First-principles data

Q: What does GGA-PBE give for the mixed FSi–SiBr dimer structure?
A: The destabilization energy from strain and crowding is 0.18 eV per dimer and the ionisation energy I is 5.80 eV.

Task: estimate the GGA-PBE result for F–Si–O–Si–OH dimers.
Answer: destabilization energy from strain and crowding -0.29 eV per dimer

Task: estimate the GGA-PBE result for the H-Si-CH₂-Si-OH dimer configuration subjected to a strain of +2%.
Answer: destabilization energy from strain and crowding -0.01 eV per dimer and ionisation energy I 4.74 eV

Q: What does GGA-PBE give for the H₂N-Si(NH)-CH₂-Si-OH dimer configuration at an applied strain of +1.5%?
A: The destabilization energy from strain and crowding is 1.01 eV per dimer.

Q: What does GGA-PBE give for HO–Si(O)–NH–Si(O)–CH3 dimers at +0.5% strain?
A: The destabilization energy from strain and crowding is 1.37 eV per dimer and the ionisation energy I is 4.46 eV.

Q: What does GGA-PBE give for the Cl–Si(O)(O)–S–Si–OH dimer under −1.2% strain?
A: The destabilization energy from strain and crowding is 1.12 eV per dimer and the ionisation energy I is 4.98 eV.

Q: What does GGA-PBE give for the NC–Si(NH)–O–Si–Cl surface dimer under +1% strain?
A: The destabilization energy from strain and crowding is 1.03 eV per dimer.

Task: estimate the GGA-PBE result for the −0.5%-strained HS–Si–Si–OCH₃ dimer configuration.
Answer: destabilization energy from strain and crowding 0.08 eV per dimer and ionisation energy I 4.25 eV